Computed values

| Crystal | Symmetry | Case | Method | Remark | Result |
|---|---|---|---|---|---|
| Ge2NbSiC2Sn2 | P3m1 | 2 + 2 superlattice | DFT-PBEsol | - | calculated density 5.845 g/cm³; mean distance to the closest neighbouring atom 2.150 Å; lattice parameter a 3.617 Å; length of lattice vector c 26.46 Å; average nearest-neighbor distance for silicon atoms 1.877 Å; average nearest-neighbor distance for niobium atoms 2.066 Å |
| ordered In₀.₅Ga₀.₅S | Pmn2₁ | - | DFT-PBEsol | - | lattice parameter a 3.797 Å; lattice constant b 10.20 Å; length of lattice vector c 4.358 Å; calculated density 4.891 g/cm³; mean distance to the closest neighbouring atom 2.432 Å; mean bond length at the S site for 3-fold coordination 2.462 Å |
| GaAlAsP | P-4m2 | 2 + 2 superlattice | DFT-PBEsol | - | average volume per atom 21.5 A^3/atom |
| ScBiSe2Te | - | sheet, two layers, parallel, Te over a deeper Se | PBE+D3(BJ) | doubtful: the gap is so narrow that the bands may be crossed or inverted | calculated E_gap 0.02 eV |
| BiInSeTe₂ | - | two-dimensional (2D) nanosheet, 180°-twisted bilayer, Te-on-Se stacking | PBE+D3(BJ) | - | adhesion energy between the two layers 0.390 J/m^2 |
| PbI2 | - | sheet, two layers, turned 180°, I over I | DFT (LDA) | - | adhesion energy between the two layers 0.062 J/m^2 |
| In₆AsPSb₄ | P3m1 | SL with (m, n) = (1, 1) | WC | - | ΔHf -0.09 eV/atom |
| TiSnSe₄ | P222₁ | SL with (m, n) = (2, 2) | SevenNet-l3i5 (machine-learned potential) | - | G_VRH 3.69 GPa; Young's modulus (Voigt–Reuss–Hill average) 9.82 GPa; Voigt-Reuss-Hill Poisson ratio ν_VRH 0.329; polycrystalline longitudinal sound velocity 1.891 km s⁻¹; speed of sound (shear waves, polycrystal) 0.954 km s⁻¹; elastic-constant Debye temperature TD 99.37 K |
| ZrTiCl₂F₂ | P6̄m2 | SL with (m, n) = (1, 1) | SCAN | doubtful | total magnetic moment per atom 0.44 Bohr magnetons per atom |
| ZrTi₂VGe₄ | Pmmm | - | r2SCAN+rVV10 | - | average DOS within approximately ±0.4 eV of the Fermi level 0.540 states/eV per atom |
| LiCuSb | P63mc | - | SevenNet-0 (machine-learned potential) | doubtful: it relaxed to a cell whose proportions differ from the given one's by over 8% | ΔHf -0.31 eV/atom |
| Sb2Se2Te | - | sheet, two layers, turned 180°, Se over Se | PBE+D3(BJ) | - | CBM depth below vacuum 4.58 eV |
| TaS2 | - | sheet | DFT (LDA) | doubtful: it includes the strain energy of another functional's geometry | ΔHf -1.22 eV/atom |
| FeMo | Pm3̄m | SL with (m, n) = (1, 1) | WC | - | average DOS within approximately ±0.4 eV of the Fermi level 1.089 states/eV per atom; spin polarization ratio near the Fermi energy 35.47 %; largest on-site spin moment 1.893 μB |
| AgCuPdSn | Pmn2₁ | - | LAK | - | average DOS within approximately ±0.4 eV of the Fermi level 0.355 states/eV per atom |
| HfZrSn₂O₈ | P1̄ | SL with (m, n) = (1, 1) | DFT-r2SCAN | - | average volume per atom 12.4 A^3/atom |